When F-doped Σ3 (111)[1-10] symmetric tilt grain boundary in bcc Mo (solute concentration at the boundary of 1 atom/0.69 nm²) is calculated with DFT (r2SCAN) (remark: only its sign was checked against measurements), the Rice-Wang change in work of separation per solute atom, solute at its most stable site on either fracture surface (negative if embrittling) is -3.03 eV and the segregation-induced change in ideal work of fracture per unit area, solute at its most stable site on either fracture surface is -0.71 J/m². When the aqueous cleavage of the Zn-O bond of Zn(OH)(H2O)2-OGa(OH)2(H2O) (a cluster model of an oxide of In, Ga, Zn or Sn, such as IGZO or ITO) by HF with H3O⁺ (3 extra explicit H2O, [preassociated etchant] = 1 M, via initial coordination of the entering group to the metal) is calculated with LC-ωPBE-D3(BJ)/SMD//B3LYP-D4 (remark: this method missed its lab check; the metal has fewer neighbors than in many solids, so may react far more easily than its film; the metal may hold too few waters; ωB97M-V's barriers on metals are below measured ones; forms with a further bridge, which can be much lower, were left out), the Gibbs free energy of activation ΔG‡ at 25 °C for the greatest climb from the reactants or any previously reached minimum is 26.0 kJ/mol and the log10 of the pseudo-first-order Eyring rate constant per bond in s⁻¹ at 25 °C and 1 mol/L preassociated etchant is 8.2. When a vacancy of O next to interstitial H in beta-Ga2O3 (C2/m) (on the O site with 3 Ga neighbours at a mean 1.91 Å, net spin 1 μB at charge +2 and 0 μB at charge +1, in a metastable form at charge +2) is calculated with HISS (remark: one charge is never the lowest (negative U); the pair isn't bound at some charges; from an extrapolated curve; such barriers missed their lab check, and real ones can be far lower), the Marcus barrier height for electron trapping at the defect with charge +2 is 2.11 eV. When interstitial F complexed with a substitutional C impurity in Ge (at the measured lattice, charge -1, atom: Ge with 1 F at 2.11 Å, 1 C at 2.13 Å and 3 Ge at 2.51 to 2.55 Å, 2.1 Å from the defect) is calculated with r²SCAN ΔSCF (remark: such values missed their lab check; one k-point can split like atoms by about 0.3 eV), the Ge 2p core-level shift (CLS) referenced to the ideal bulk crystal is 0.13 eV, the initial-state contribution to the Ge 2p core-level shift relative to the perfect crystal is -0.01 eV and the ΔEB(Ge 2p) due to final-state effects (vs. the pristine host) is 0.14 eV.